Compound & Space group & Functional & Remark & Result \\
\hline
Ta2VMn2Co & Cmcm & SevenNet-0 (machine-learned potential) & - & Voigt–Reuss–Hill shear modulus 35.01 GPa; polycrystalline Young's modulus (Hill) 99.01 GPa; Γ-point frequency of the computational cell's topmost phonon branch 278.3 cm⁻¹; excess enthalpy over a mechanical mixture of P63/mmc Ta2VMn3 and P63/mmc Ta2VCo3 14.34 meV/atom; VRH Poisson's ratio 0.414; longitudinal sound speed in the polycrystalline material 4.483 km s⁻¹ \\
Cu2CoIrS4 & Pm & r2SCAN meta-GGA & - & Voigt–Reuss–Hill shear modulus 33.22 GPa; polycrystalline Young's modulus (Hill) 90.62 GPa; excess enthalpy over a mechanical mixture of P21/m CuIrS2 and P21/m CuCoS2 10.36 meV/atom; VRH Poisson's ratio 0.364; longitudinal sound speed in the polycrystalline material 5.044 km s⁻¹; aggregate shear-wave velocity V_S 2.334 km s⁻¹ \\
Cd2SnPbP4 & I-4 & optB88-vdW & - & Voigt–Reuss–Hill shear modulus 23.59 GPa; polycrystalline Young's modulus (Hill) 61.27 GPa; Γ-point frequency of the computational cell's topmost phonon branch 316.2 cm⁻¹; excess enthalpy over a mechanical mixture of I-42d CdSnP2 and I-42d CdPbP2 0.500 meV/atom; VRH Poisson's ratio 0.298; longitudinal sound speed in the polycrystalline material 4.018 km s⁻¹ \\
Ag2ZrCl6 & R-3 & DFT (PBEsol) & - & Voigt–Reuss–Hill shear modulus 6.13 GPa; polycrystalline Young's modulus (Hill) 16.17 GPa; C11 20.37 GPa; C12 11.19 GPa; C13 10.27 GPa \\
Cd3SnPb2As3Sb3 & Cm & PET-OMat-S (machine-learned potential) & - & Voigt–Reuss–Hill shear modulus 12.07 GPa; polycrystalline Young's modulus (Hill) 32.42 GPa; Γ-point frequency of the computational cell's topmost phonon branch 203.5 cm⁻¹; excess enthalpy over a mechanical mixture of R3m CdSnAsSb and R3m CdPbAsSb -1.516 meV/atom; VRH Poisson's ratio 0.343; longitudinal sound speed in the polycrystalline material 2.904 km s⁻¹ \\
In2Al2Ga2Te5Se & Cm & PET-OMAD-S+D3(BJ) (machine-learned potential) & - & Voigt–Reuss–Hill shear modulus 17.71 GPa; polycrystalline Young's modulus (Hill) 44.53 GPa; Γ-point frequency of the computational cell's topmost phonon branch 345.0 cm⁻¹; excess enthalpy over a mechanical mixture of Cm In2Ga4Te5Se and Cm In2Al4Te5Se 3.240 meV/atom; VRH Poisson's ratio 0.257 \\
Na5Cl4Br & C2/m & MACE-MPA-0 (machine-learned potential) & - & Voigt–Reuss–Hill shear modulus 13.52 GPa; polycrystalline Young's modulus (Hill) 33.30 GPa; VRH Poisson's ratio 0.231; longitudinal sound speed in the polycrystalline material 4.092 km s⁻¹; aggregate shear-wave velocity V_S 2.420 km s⁻¹; Debye temperature from elastic constants 275.9 K \\
ThCuAsO & P4/nmm & MACE-MPA-0 (machine-learned potential) & - & Voigt–Reuss–Hill shear modulus 59.60 GPa; polycrystalline Young's modulus (Hill) 154.9 GPa; C11 235.2 GPa; C12 85.23 GPa; C13 99.39 GPa; C33 145.6 GPa \\
BaVRuO6 & P312 & DFT (PBEsol) & not the ground state & Voigt–Reuss–Hill shear modulus 36.14 GPa; polycrystalline Young's modulus (Hill) 96.75 GPa; C11 198.9 GPa; C12 107.4 GPa; C13 61.10 GPa; C33 108.4 GPa \\
Nb6Mo & C2/m & PET-OMAD-S (machine-learned potential) & - & Voigt–Reuss–Hill shear modulus 34.41 GPa; polycrystalline Young's modulus (Hill) 96.35 GPa; VRH Poisson's ratio 0.400; longitudinal sound speed in the polycrystalline material 4.789 km s⁻¹; aggregate shear-wave velocity V_S 1.953 km s⁻¹; Debye temperature from elastic constants 255.1 K \\
Sr3Zn6Al3SiGe2 & C2 & SevenNet-l3i5 (machine-learned potential) & - & Voigt–Reuss–Hill shear modulus 19.92 GPa; polycrystalline Young's modulus (Hill) 53.22 GPa; Γ-point frequency of the computational cell's topmost phonon branch 276.4 cm⁻¹; excess enthalpy over a mechanical mixture of Imm2 SrZn2AlSi and Imm2 SrZn2AlGe -1.873 meV/atom; VRH Poisson's ratio 0.336; longitudinal sound speed in the polycrystalline material 4.049 km s⁻¹ \\
Fe2AsPSe2 & P2_1 & MACE-MPA-0 (machine-learned potential) & - & Voigt–Reuss–Hill shear modulus 100.8 GPa; polycrystalline Young's modulus (Hill) 242.7 GPa; Γ-point frequency of the computational cell's topmost phonon branch 300.9 cm⁻¹; excess enthalpy over a mechanical mixture of P21/c FePSe and P21/c FeAsSe 18.09 meV/atom; VRH Poisson's ratio 0.203; longitudinal sound speed in the polycrystalline material 6.268 km s⁻¹ \\
Ta5WC6 & C2/m & MACE-MPA-0 (machine-learned potential) & - & Voigt–Reuss–Hill shear modulus 196.3 GPa; polycrystalline Young's modulus (Hill) 503.8 GPa; VRH Poisson's ratio 0.283; longitudinal sound speed in the polycrystalline material 6.688 km s⁻¹; aggregate shear-wave velocity V_S 3.677 km s⁻¹; Debye temperature from elastic constants 547.6 K \\
Pt4Cu3Sn & I4/mmm & SevenNet-0 (machine-learned potential) & - & Voigt–Reuss–Hill shear modulus 46.00 GPa; polycrystalline Young's modulus (Hill) 127.8 GPa; C11 255.3 GPa; C12 165.5 GPa; C13 171.7 GPa; C33 216.8 GPa \\
Cs4RhO4 & C2/m & DFT (PBEsol) & - & Voigt–Reuss–Hill shear modulus 11.74 GPa; polycrystalline Young's modulus (Hill) 30.58 GPa; maximum local spin moment 1.351 Bohr magnetons; VRH Poisson's ratio 0.303; longitudinal sound speed in the polycrystalline material 2.762 km s⁻¹; aggregate shear-wave velocity V_S 1.469 km s⁻¹ \\
Cr2Co5Ir & I4/mmm & MACE-MPA-0 (machine-learned potential) & - & Voigt–Reuss–Hill shear modulus 141.6 GPa; polycrystalline Young's modulus (Hill) 346.1 GPa; Γ-point frequency of the computational cell's topmost phonon branch 261.6 cm⁻¹; VRH Poisson's ratio 0.222; longitudinal sound speed in the polycrystalline material 6.121 km s⁻¹; aggregate shear-wave velocity V_S 3.657 km s⁻¹ \\